We ran r²SCAN on CoRh$_6$Pt [C2/m] (remark: metallic, and in good metals electrons carry most of the heat) and found that its K/G is 2.00, its longitudinal sound velocity is 5.74 km/s, its transverse sound velocity is 3.14 km/s, its Debye velocity is 3.50 km/s, its characteristic Debye temperature Θ is 436 K and its minimal lattice thermal conductivity (k$_{min}$) is 1.2 W/(m K).
We ran r²SCAN on MgAuZn [I4mm] and found that its shortest Au–Zn distance is 2.77 Å and its shortest Mg–Au distance is 2.80 Å.
When Ba$_6$RhAu$_2$O [P2$_1$/c] is calculated with r²SCAN, the V/N is 34.5 Å³ per atom.
When Cs$_2$NaNdI$_6$ [Fm$\bar{3}$m] is calculated with r²SCAN+rVV10, the density-of-states mass of conduction electrons is 3.8 m_0, the effective conduction band density of states (300 K) is 1.8e+20 cm^-3, the energy separation to the next conduction band is 0.00 eV, the effective mass of holes is 1.4 m_0, the density-of-states mass m$_d$* for holes is 5.4 m_0 and the effective DOS N$_v$ (T = 300 K) is 3.2e+20 cm^-3.
When Li$_5$Ni$_4$FeO$_{10}$ [C2/m] is calculated with r²SCAN+U shifted to the HSE06 gap, the long-wavelength index of refraction is 2.33, the ion-clamped dielectric constant is 5.41, the 589 nm refractive index is 2.57, the long-wavelength birefringence is 0.444, the double refraction for 589 nm light is 0.499 and the E$_{onset}$ (direct absorption, α = 1/μm) is 2.38 eV.
We ran r²SCAN on La$_3$Rh$_2$Ir [C2/m] and found that its V/N is 24.9 Å³ per atom.
When PbSnGeBr$_6$ [P4$_2$nm] is calculated with r²SCAN+rVV10, the ΔH$_f$ is -0.76 eV atom⁻¹.
When Rb2Ni3InF12 [R-3m] is calculated with r²SCAN+U, the absolute value of the nuclear quadrupole coupling constant of nickel is 7.95 MHz, the highest-frequency Ni NQR line is 4.00 MHz, the In-site V$_{zz}$ is 4.90 ×10²¹ V/m², the η$_Q$(In) is 0.00, the absolute value of the nuclear quadrupole coupling constant of indium is 91.5 MHz and the highest-frequency In NQR line is 15.2 MHz.
When ScRhPdSb [F$\bar{4}$3m] is calculated with r²SCAN, the reflectance at a wavelength of 450 nm is 43 %, the reflectance at a wavelength of 550 nm is 38 %, the reflectance at a wavelength of 633 nm is 42 % and the reflectance at a wavelength of 650 nm is 45 %.
We ran r²SCAN+U on Cs$_2$LiMnO$_4$ [Cmc2$_1$] and found that its largest sphere-integrated spin magnetic moment is 1.54 μB, its mean spin-splitting energy over the uppermost 1 eV of the occupied bands is 0.001 eV, its mean spin-splitting energy over the first 1 eV of the unoccupied bands is 0.003 eV and its energy of the most stable non-altermagnetic spin configuration with respect to the most stable altermagnetic one is 0.0 meV per magnetic atom.
We ran r²SCAN shifted to the HSE06 gap on RbHo$_2$Cu$_3$S$_5$ [Cmcm] and found that its index of refraction along a at a wavelength of 589 nm is 2.74, its refractive index n$_b$ at 589 nm is 2.75 and its refractive index along the c axis at 589 nm is 2.87.
We ran HSE06 on Cs$_3$LaHo$_2$Se$_6$ [C2/m] (remark: 4f levels left out) and found that its calculated direct gap E$_g$^dir is 3.06 eV.
When CuPtWO$_6$ [Pc] is calculated with HSE06, the calculated E$_{gap}$ is 2.27 eV.
When Ti6Co5Cu [Immm] is calculated with r²SCAN, the ρ × λ (worst axis) is 13.5 ×10⁻¹⁶ Ω m² and the spin polarization of the current is 63 %.
We ran r²SCAN+U+rVV10 on CsScVI$_6$ [P312] and found that its paramagnetic Curie temperature θ$_p$ is 4.2 K.
We ran r²SCAN+U on quadruple perovskite YCu$_3$Mn$_4$O$_{12}$ and found that its real part of the dielectric function at 633 nm is 6.8 and its absorptive part ε$_2$ of the complex permittivity for 633 nm light is 4.6.
We ran r²SCAN on Ti$_5$Ta$_2$Al$_2$ [C2/m] and found that its K$_0$ is 130 GPa.
When In5Sn4Bi [P4/mmm] is calculated with r²SCAN, the elastic tensor component C$_{11}$ is 56.6 GPa, the elastic tensor component C$_{12}$ is 44.0 GPa, the elastic tensor component C$_{13}$ is 42.4 GPa, the elastic tensor component C$_{33}$ is 50.3 GPa, the elastic tensor component C$_{44}$ is 13.3 GPa and the elastic tensor component C$_{66}$ is 2.0 GPa.
We ran r²SCAN on Ca$_2$Cu$_5$Al$_5$ [Pmmm] and found that its V/N is 16.5 Å³ per atom.
We ran r²SCAN on Ba$_2$RhO$_4$ [I4/mmm] and found that its Ba-5d N(E$_F$) per eV per Ba atom is 0.057, its Rh-4d N(E$_F$) per eV per Rh atom is 1.47 and its O-2p N(E$_F$) per eV per O atom is 0.27.
We ran r²SCAN on antimony-121 Mössbauer spectra of Pd$_5$Bi$_2$Sb$_2$ [C2/m] and found that its Sb isomer shift δ (vs. InSb) is -0.91 mm/s, its signed quadrupole coupling constant (QCC) of Sb is 3.27 mm/s, its Sb-site V$_{zz}$ is -7.46 ×10²¹ V/m² and its η$_Q$(Sb) is 0.80.
We ran r²SCAN on ScAgZn$_{11}$ [C2/m] and found that its real part of the dielectric function at 633 nm is -4.2 and its absorptive part ε$_2$ of the complex permittivity for 633 nm light is 26.
We ran r²SCAN on Ti$_4$NiInN$_2$ [P$\bar{6}$m2] and found that its site-resolved magnetic moment (Ni) is 0.14 μB.
When La$_8$CuAg$_2$ [C2/m] is calculated with r²SCAN, the Im ε$_{inter}$ at ħω = 0.5 eV is 106, the Im ε$_{inter}$ at ħω = 0.75 eV is 64, the Im ε$_{inter}$ at ħω = 1 eV is 51, the Im ε$_{inter}$ at ħω = 1.25 eV is 40, the Im ε$_{inter}$ at ħω = 1.5 eV is 33 and the Im ε$_{inter}$ at ħω = 2 eV is 21.